Calculated properties

| Crystal | Space group | Case | Method | Remark | Result | measured |
|---|---|---|---|---|---|---|
| weberite-type Y3TaO7 | C222_1, No. 20 | - | DFT (PBEsol) | without LO-TO splitting | highest optical phonon frequency at Γ 880 1/cm | - |
| Cu3S2Se | R3m, No. 160 | - | DFT-LDA | - | DOS near E_F (about ±0.2 eV) 0.719 states/eV per atom | - |
| Tl2HgSiSe4 | I-42m, No. 121 | shear strain of +2.4% between the [110] and [001] directions | HSE06 hybrid DFT | - | lowest zone-center optical phonon frequency (negative if imaginary) 14.40 1/cm | - |
| Pt2CuSi | P4/mmm, No. 123 | cell parameters taken from Rh2CuSi | AM05 | - | DOS near E_F (about ±0.2 eV) 0.417 states/eV per atom; mean carrier speed at the Fermi energy 5.907 10⁵ m/s | - |
| TaNbAsSb | Pc, No. 7 | - | PET-OMAD-S (machine-learned potential) | - | lowest zone-center optical phonon frequency (negative if imaginary) 77.93 1/cm | - |
| Cu2ZnSiSSe3 | Cm, No. 8 | - | PET-OMat-S+D3(BJ) (machine-learned potential) | - | bulk modulus K 76 GPa | - |
| VWCN | P3m1, No. 156 | +1.6% axial strain along [11-20] at fixed cross-section | DFT (PBEsol) | - | calculated VBM–CBM gap 0.0 eV | - |
| NiZnGe | Imma, No. 74 | - | PET-OMat-S (machine-learned potential) | - | E_form -0.1 eV per atom | - |
| NaInSe2 | C2 | - | DFT (PBEsol) | - | lowest zone-center optical phonon frequency (negative if imaginary) 45.74 1/cm | - |
| Zn2C | P-3m1, No. 164 | - | HSE06 hybrid DFT | - | lowest zone-center optical phonon frequency (negative if imaginary) 168.3 1/cm | - |
| InGaAlVAs4 | Pm, No. 6 | +1.6% uniaxial strain parallel to [100] | r2SCAN0 | - | volume per atom 24 Å³/atom | - |
| NiAg5 | Cmmm | - | HSE06 hybrid DFT | - | calculated VBM–CBM gap 0.0 eV | - |
| orthorhombic LaYO3 | Pnma | at 6 GPa | B3LYP | - | calculated VBM–CBM gap 6.7 eV | - |
| CsBiS2 | R3m, No. 160 | cell parameters taken from TlBiS2 | HSE06 hybrid DFT | - | calculated direct gap E_g,dir 2.060 eV | unstrained CsBiS2 (β, CsSbS2 type, P21/c): band gap = 1.43 eV |
| HfCrC | P3m1, No. 156 | - | TPSS | - | DOS near E_F (about ±0.2 eV) 0.560 states/eV per atom; mean carrier speed at the Fermi energy 2.617 10⁵ m/s; DOS spin polarization near E_F -32.97 %; largest local magnetic moment (spin contribution) 1.738 Bohr magnetons | - |
| Rh2ZnAl | Fm-3m, No. 225 | - | r2SCAN meta-GGA | - | lowest zone-center optical phonon frequency (negative if imaginary) 204.8 1/cm | - |